Calculated properties

compound	space group	system	theory	result
ZrAgAu4	F-43m	on the lattice of ZrAgCu4	DFT-HSE06	D(E) averaged from about 0.2 eV below to about 0.2 eV above EF 0.298 states/eV per atom
tetragonal GaZnPt2Sr	#119	-	PBEsol+SOC	D(E) averaged from about 0.2 eV below to about 0.2 eV above EF 0.443 states/eV per atom
YZn2Ge	P4/mmm	+1.6% biaxial strain in the (001) plane	DFT-r2SCAN	D(E) averaged from about 0.2 eV below to about 0.2 eV above EF 0.273 states/eV per atom; mean Fermi speed 9.596 10⁵ m/s; strain energy 5.572 meV/atom; average in-plane normal stress (+ tensile, − compressive) 2.927 GPa
trigonal SnTaZrSe6	#156	-	DFT (LDA)	D(E) averaged from about 0.2 eV below to about 0.2 eV above EF 0.314 states/eV per atom
tetragonal CuPtSc	#107	-	rev-vdW-DF2	D(E) averaged from about 0.2 eV below to about 0.2 eV above EF 0.532 states/eV per atom; mean Fermi speed 4.235 10⁵ m/s
tetragonal LiPt2Ru	#123	in the unit cell of RuPt2Au	WC	D(E) averaged from about 0.2 eV below to about 0.2 eV above EF 0.908 states/eV per atom; mean Fermi speed 3.976 10⁵ m/s
trigonal Pt3Se4Te2	#156	-	MN15-L	D(E) averaged from about 0.2 eV below to about 0.2 eV above EF 0.290 states/eV per atom
SnSTe	P63mc	+2% uniaxial strain along [1-100], other dimensions held	rVV10	D(E) averaged from about 0.2 eV below to about 0.2 eV above EF 0.398 states/eV per atom; strain energy 1.841 meV/atom; σ (uniaxial, tension positive) 1.130 GPa
cubic InY3N	#221	ε_biax = +2.25% in the (001) plane	DFT-r2SCAN	D(E) averaged from about 0.2 eV below to about 0.2 eV above EF 0.420 states/eV per atom; Drude plasma energy ħω_p averaged over directions 3.062 eV; Drude plasma frequency for light polarized in the basal plane 3.102 eV; Drude plasma frequency for light polarized along c 2.980 eV; directionally averaged resistivity–mean free path product 23.41 10⁻¹⁶ Ω m²; resistivity–mean free path product in the basal plane 22.80 10⁻¹⁶ Ω m²
tetragonal FeTi2H2	#139	-	r²SCAN+rVV10	D(E) averaged from about 0.2 eV below to about 0.2 eV above EF 0.228 states/eV per atom
YAg2In4	P4/mmm	-	DFT-r2SCAN	D(E) averaged from about 0.2 eV below to about 0.2 eV above EF 0.399 states/eV per atom
SrPt2Hg3	P6/mmm	+2.25% shear strain between [0001] and [11-20]	MS-B86bl	D(E) averaged from about 0.2 eV below to about 0.2 eV above EF 0.393 states/eV per atom; strain energy 1.372 meV/atom; shear stress σs 0.851 GPa
tetragonal GaZr2Mg	#123	-	DFT-r2SCAN	D(E) averaged from about 0.2 eV below to about 0.2 eV above EF 0.770 states/eV per atom; Drude plasma energy ħω_p averaged over directions 4.219 eV; Drude plasma frequency for light polarized in the basal plane 4.732 eV; directionally averaged resistivity–mean free path product 12.09 10⁻¹⁶ Ω m²; resistivity–mean free path product in the basal plane 9.701 10⁻¹⁶ Ω m²; ρλ along the c-axis 23.88 10⁻¹⁶ Ω m²
orthorhombic Al4ZnRu3	#47	-	r²SCAN+SOC	D(E) averaged from about 0.2 eV below to about 0.2 eV above EF 0.308 states/eV per atom
trigonal indium(I) selenide (In2Se)	#164	ε_biax = -1% in the (11-20) plane	HSEsol	D(E) averaged from about 0.2 eV below to about 0.2 eV above EF 0.275 states/eV per atom; mean Fermi speed 9.278 10⁵ m/s
trigonal Ag2Cu3Ni	#164	uniaxial strain ε = -1% along [0001]	r²SCAN+SOC	D(E) averaged from about 0.2 eV below to about 0.2 eV above EF 0.450 states/eV per atom; strain energy 0.571 meV/atom; σ (uniaxial, tension positive) -1.729 GPa